Computed values

Task: estimate the HSEsol result for MgLaPt$_{2}$P$_{2}$ (space group P$\bar{3}$m1).
Answer: theoretical band-gap energy 0.00 eV

Q: What does PBEsol+DMFT give for Hf2Mo2C3N (space group Pmmm)?
A: The theoretical band-gap energy is 0.00 eV.

Task: estimate the r²SCAN+SOC result for Ti$_{2}$V$_{2}$CN (space group Imm2).
Answer: density of states N(E) averaged over approximately E$_{F}$ ± 0.2 eV 0.462 states/eV per atom

Q: What does HSE06+D3(BJ) give for AsOF (space group Pna2$_{1}$) (+3% uniaxial strain along [001]) (remark: without LO-TO splitting)?
A: The ω$_{max}$(Γ) is 839 cm-1.

Task: estimate the DFT (r2SCAN) result for LiSeO$_{3}$F (space group C2/m) (remark: doubtful).
Answer: hole eff. mass (directional harmonic avg.) 6.669 m_0

Q: What does DFT (PBEsol) give for Zr$_{3}$Cu$_{2}$NiGa$_{3}$ (space group P$\bar{6}$2m)?
A: The resistivity ρ at 300 K is 56.9 uOhm cm.

Task: estimate the modified Tersoff (force field) result for hexagonal diamond Si (space group P6$_{3}$/mmc) (+1% uniaxial strain along [0001]).
Answer: total energy per atom referenced to zero strain 1.138 meV atom⁻¹ and uniaxial normal stress (compression negative) 1.821 GPa

Task: estimate the DFT (PBEsol) result for PtZnAg2 (space group P4mm).
Answer: Debye temperature derived from elastic moduli 256.9 K